Simulation summary

At the HSE level, C on O's site next to Zn on Al's site in α-Al2O3 (R-3c) (charge -1, spin 1, about C1 symmetry, nucleus: C with 3 Al at 1.91 to 2.07 Å and 1 Zn at 2.14 Å, part of the defect and with the most spin) shows an isotropic ¹³C hyperfine coupling constant of 22.5 MHz, an axial component b of the carbon-13 hyperfine tensor (A∥ = a + 2b) of -34.2 MHz, a spin-up minus spin-down electron count in the atom's Voronoi cell of 1.414 electrons, an integrated s spin density inside the atomic PAW sphere of 0.032 electrons and a PAW-sphere p spin population of the atom of 0.742 electrons.
At the DD-r2SCAN level, the P–O complex (P_Si–O_i) in beta-silicon nitride (total magnetic moment 0 μB for q = +1 and 1 μB for q = 0, metastable configuration at q = 0) (remark: the pair isn't bound at some charges; such values missed their lab check) shows an E(q = +1, Req of q = 0) − E(q = +1, Req of q = +1) of 1.95 eV, a Huang–Rhys factor in charge state +1, starting from the geometry of charge state 0 of 30, a ħΩ (charge +1, +1/0 configuration coordinate) of 61 meV, an E(q = 0, Req of q = +1) − E(q = 0, Req of q = 0) of 1.54 eV, a Huang–Rhys factor in charge state 0, starting from the geometry of charge state +1 of 23 and a ħΩ (charge 0, +1/0 configuration coordinate) of 61 meV.
According to ωB97X-D3(BJ), the first-order saddle point on the gas-phase protolysis pathway from Pt(CH3)Cl(CO)2 + HCl to PtCl2(CO)2 + CH4 (reaction path with spin multiplicity 1) has a Pt-C distance (breaking bond) of 2.26 Å, a breaking-bond Pt-C MBO of 0.49, a H-Cl distance (breaking bond) of 1.78 Å, a breaking-bond H-Cl MBO of 0.39, an interatomic distance R(Pt-Cl) of the incipient bond of 2.93 Å and a Mayer bond order between the bond-forming Pt and Cl atoms of 0.19.
At the r²SCAN level, a substitutional N impurity at the O site in A-lanthana (total magnetic moment 0 μB for q = +1 and 1 μB for q = 0, metastable configuration at q = 0) (remark: one charge is never the lowest (negative U); from an extrapolated curve; such values missed their lab check) shows an E(q = 0, Req of q = +1) − E(q = 0, Req of q = 0) of 0.92 eV and a Huang–Rhys factor in charge state 0, starting from the geometry of charge state +1 of 37.